DFT (PBEsol) predicts that tetragonal Sr2NiZnN (P4/mmm) has an energy of formation of -0.38 eV per atom.
DFT (PBEsol) predicts that tetragonal RhNi2Zn3 (P4/mmm) has an energy of formation of -0.31 eV per atom.
mBEEF predicts that orthorhombic TaAu (Cmme) has an energy of formation of -0.14 eV per atom.
hybrid DFT (HSE06) predicts that rhombohedral ordered ZnSe0.6Te0.4 (R3m) has an energy of formation of -0.74 eV per atom.
mBEEF gives tetragonal LaCo2PbSi (I4mm) (remark: doubtful: it includes the strain energy of another functional's geometry) an energy of formation of -0.35 eV per atom.
r2SCAN-L gives rhombohedral MgSnCu3Ag (R3m) an energy of formation of -0.02 eV per atom.
DFT (PBEsol) predicts that ScBr2I (Cmcm) has an energy of formation of -1.69 eV per atom.
DFT (r2SCAN) predicts that monoclinic MoSTe (C2/m) (remark: doubtful: it includes the strain energy of another functional's geometry) has an energy of formation of -0.41 eV per atom.
r2SCAN+D3(BJ)-ATM gives tetragonal Pt2AuZn3 (P4/mmm) an energy of formation of -0.48 eV per atom.
DFT (r2SCAN) predicts that hexagonal HfCuGa (P-6m2) has an energy of formation of -0.45 eV per atom.
DFT (PBEsol) predicts that ζ′-Au5Sn has an energy of formation of -0.06 eV per atom. Experiment gives it a formation enthalpy of -34.8 kJ/mol (ζ′, hcp).
DFT (PBEsol) gives orthorhombic Cu2HgSiS2Se2 (Fmm2) an energy of formation of -0.36 eV per atom.